Crystal; Symmetry; Functional; Remark; Energy of mixing from ZnCd3O4 and Ca3ZnO4 in the P-43m structure [meV/atom]
Ca₂ZnCdO₄; P4̄2m, no. 111; MACE-MPA-0 (machine-learned potential); doubtful: the cell and its end members may not have kept one structure; -16.64